Simulation summary

compound & space group & system & expt. & functional & remark & result \\
\hline
Li$_{2}$MgAg$_{3}$ intermetallic & P$\bar{3}$m1 & - & - & PBEsol & - & density of electronic states g(E) within roughly 0.4 eV on either side of the Fermi level 0.316 states/eV per atom \\
ordered FeS$_{0.5}$Se$_{0.5}$ & P4mm & 2D form, 2 ML & - & rev-vdW-DF2 & doubtful & nearest-neighbor distance averaged over all atoms 2.194 Å; out-of-plane distance between the outermost atoms 7.850 Å; average interlayer spacing 5.237 Å \\
(0001)-oriented ilmenite-type zinc metatitanate surface & - & 18.4 Å thick film & - & PBEsol & - & nearest-neighbor distance averaged over all atoms 1.897 Å; slab thickness d between the centres of the outermost atoms 16.46 Å; shortest interatomic distance 1.857 Å \\
CdGeN$_{2}$ (cadmium germanium nitride) & P3m1 & (11$\bar{2}$0) surface plane, 8.2 Å thick film & - & PET-OMAD-S (machine-learned potential) & - & surface energy σ 0.67 J m-2 \\
(100)-oriented tetragonal zirconium oxide surface & - & 3.6 Å thick film & - & LDA & - & valence band maximum below the vacuum level 6.44 eV \\
HfS$_{2}$Se$_{2}$Zr & P$\bar{3}$m1 & - & - & HSE06 & - & calculated largest energy gap near the Fermi level 0.889 eV; calculated HOMO-LUMO energy gap ΔE$_{HL}$ 0.889 eV \\
CdCu$_{2}$Se$_{4}$Si & I$\bar{4}$ & - & - & PBEsol & - & calculated largest energy gap near the Fermi level 0.430 eV; calculated HOMO-LUMO energy gap ΔE$_{HL}$ 0.430 eV \\
ordered HgSe$_{0.5}$Te$_{0.5}$ & R3m & neutral V$_{Hg}$ (next to 3 Se and 1 Te), 28-atom supercell, elemental reference states & - & PBEsol & - & ΔE$_{f}$ 1.58 eV \\
MgSc$_{7}$ intermetallic & P$\bar{6}$m2 & neutral V$_{Sc}$ (site 3 of 3), supercell of 24 atoms & - & LDA & - & density of electronic states g(E) within roughly 0.4 eV on either side of the Fermi level 1.694 states/eV per atom \\
NbMoN$_{2}$ (niobium molybdenum nitride) & Pmm2 & - & - & PBE & - & density of electronic states g(E) within roughly 0.4 eV on either side of the Fermi level 0.404 states/eV per atom \\
Al$_{3}$As$_{2}$Sb & Cm & Zn$_{Al}$ (next to 3 As and 1 Sb), site fraction 1/15 & - & PBEsol+D3 & doubtful: it includes the strain energy of another functional's geometry & substitution energy E$_{sub}$ 1.17 eV \\
Ga$_{2}$Ta$_{3}$ intermetallic & P4/mbm & (100) surface plane, 6.8 Å thick film & - & RPBE & doubtful: it includes the strain energy of another functional's geometry & surface energy σ 2.37 J m-2 \\
CNTi$_{2}$ & P4/mmm & neutral V$_{Ti}$ (next to 2 C and 4 N), 32-atom supercell, elemental reference states & - & PBEsol & - & ΔE$_{f}$ 5.68 eV \\
(11$\bar{2}$0)-oriented anti-CdI2-type dititanium monoxide surface & - & 6.0 Å thick film & - & LDA & - & density of electronic states g(E) within roughly 0.2 eV on either side of the Fermi level 1.075 states/eV per atom \\
(11$\bar{2}$0)-oriented Al$_{5}$N$_{2}$P$_{3}$ surface & R3m & 7.2 Å thick film & - & PBE & - & EA 3.86 eV \\
NaCoO2 & Pmmn & (010) surface, 6.5 Å film & - & PET-OMat-S (machine-learned potential) & - & surface energy σ 0.27 J m-2 \\
HfZr3 & P-6m2 & (11-20) surface, 6.4 Å film & - & PBEsol & - & E$_{vac}$ − E$_{F}$ 3.34 eV \\
B2 AuMg & Pm$\bar{3}$m & - & - & LDA & - & calculated E$_{gap}$ 0.00 eV \\
CsRbLu2Se4 & C2/m & (010) surface, 4.2 Å film & - & PBE & - & EA 2.44 eV \\
(0001)-oriented corundum-type indium sesquioxide surface & R$\bar{3}$c & 12.3 Å thick film & In2O3 (Ia-3): electron affinity 4.5 eV & r2SCAN+rVV10 & - & EA 4.88 eV \\
ScVAlAs (scandium vanadium aluminum arsenide) & Pmn2$_{1}$ & (100) surface plane, 7.5 Å thick film & - & PBEsol & - & E$_{vac}$ − E$_{F}$ 3.81 eV \\
alpha-trisilicon tetranitride & - & - & density 3.18 g/cm³ (α, x-ray diffraction), a = 7.753, c = 5.618 Å (α, X-ray diffraction) & LDA & - & density 3.226 g/cm3; nearest-neighbor distance averaged over all atoms 1.720 Å; length of lattice vector a 7.720 Å; unit-cell edge length c 5.596 Å; average distance between Si and its 4 nearest neighbours 1.728 Å \\
Hf$_{2}$ZrTaSe$_{8}$ (hafnium zirconium tantalum selenide) & P2/m & Sn$_{Hf}$ (site 2 of 2), site fraction 1/4 & - & PBE+D3(BJ) & - & length of lattice vector a 6.372 Å; lattice parameter b 3.672 Å; unit-cell edge length c 12.12 Å; average distance from the dopant site to its 6 nearest neighbors 2.716 Å; relative variation of the volume per atom 1.668 % \\
(11$\bar{2}$0)-oriented ordered Hg$_{0.4}$Zn$_{0.6}$S surface & R3m & 3.9 Å thick film & - & PBEsol & - & calculated minimum direct band gap 2.014 eV \\